The (0 1 0) surface of NiCu<sub>4</sub>Al<sub>2</sub> [#8] (film thickness 5.4 Å) was studied in HSEsol (remark: doubtful), where its density of states within about 0.2 eV of the Fermi energy equals 0.234 states/eV per atom.